| compound | symmetry | case | theory | remark | result |
|---|---|---|---|---|---|
| CoRh4 (001) surface | C2/m | 16.8 Å thin film | SOGGA | - | density of states within about 0.2 eV of the Fermi level 1.595 states/eV per atom; spin polarisation near the Fermi level -8.34 %; largest spin moment on one atom 1.743 μB |
| Zn2Cu7 | - | slab model of the (10-10) surface, thickness of about 12 Å, with substitution of the outermost Cu by Ag | DFT (PBEsol) | - | density of states within about 0.2 eV of the Fermi level 0.356 states/eV per atom |
| Sn3NbS8 | C2/m | isolated sheet, 2L | optB88-vdW | doubtful: the cells may differ in a second way, such as a distortion that only some of them made, so their differences needn't come from the stated change | density of states within about 0.2 eV of the Fermi level 0.184 states/eV per atom |
| In3PAs2 (10-10) surface | P-3m1 | 3.4 Å thin film | hybrid DFT (HSE06) | doubtful | density of states within about 0.2 eV of the Fermi level 0.404 states/eV per atom |
| In3CuCa3Si2 (10-10) surface | P-62m | 12.5 Å thin film | hybrid DFT (HSE06) | - | density of states within about 0.2 eV of the Fermi level 0.241 states/eV per atom |
| SnPd5Se2 | I4/mmm | - | HSEsol | - | density of states within about 0.2 eV of the Fermi level 0.325 states/eV per atom |
| AuIn8 | I4/mmm | (101) surface, 8.2 Å film | MS-B86bl | doubtful | density of states within about 0.2 eV of the Fermi level 0.352 states/eV per atom |
| RuMnCaSi2 | I-4m2 | - | HISS | - | density of states within about 0.2 eV of the Fermi level 0.260 states/eV per atom; spin polarisation near the Fermi level -10.10 %; largest spin moment on one atom 3.892 μB |